First-principles data

## zirconium nitride chloride (ZrNCl), free-standing 2D crystal
HSE06@PBE results
conduction band minimum below the vacuum level: 4.15 eV